First-principles data

Crystal & Symmetry & Theory & Atomic volume [Å³/atom] \\
\hline
trigonal NaSnSb & P3m1 & r2SCAN & 32 \\